Simulation summary

We ran r2SCAN+rVV10 on an Al atom (bonded to 2 C and Cl, and to O of the surface) of intact adsorbed AlMe2Cl on α-quartz SiO2(10-10) with 7.6 vicinal ≡Si-OH per nm² (adsorbate coverage of 0.76 per nm²) and found that its length of the shortest aluminum–carbon bond is 1.95 Å, its longest Al–C bond length is 1.96 Å, its r(Al-Cl) is 2.20 Å, its adsorbate–surface Al–O bond length is 1.92 Å and its vertical distance above the highest heavy atom of the adsorbate-free surface is 1.8 Å.
When an Al atom (in a molecule with no bond to the surface; bonded to 3 C) of intact adsorbed Al2Me6 on hydroxylated α-Al2O3(0001) (15.3 bridging OH/nm²) (adsorbate coverage of 0.73 per nm²) is calculated with r2SCAN+rVV10 (remark: partly dissociated, with a bond stretched by over 18%), the length of the shortest aluminum–carbon bond is 1.96 Å, the longest Al–C bond length is 1.99 Å and the vertical distance above the highest heavy atom of the adsorbate-free surface is 3.9 Å.
We ran r2SCAN+rVV10 on an Al atom (in C4H10Al; bonded to 2 C, and to 2 N of the surface) of reacted AlEt3 (split into C4H10Al (on Al and N) and C2H5 (on Al)) on AlN(10-10) (clean surface) (adsorbate coverage of 1.08 per nm²) (remark: other products may be lower) and found that its length of the shortest aluminum–carbon bond is 1.98 Å, its longest Al–C bond length is 2.17 Å, its length of the shortest bond from aluminum to surface nitrogen is 1.92 Å, its length of the longest bond from aluminum to surface nitrogen is 1.99 Å and its vertical distance above the highest heavy atom of the adsorbate-free surface is 1.4 Å.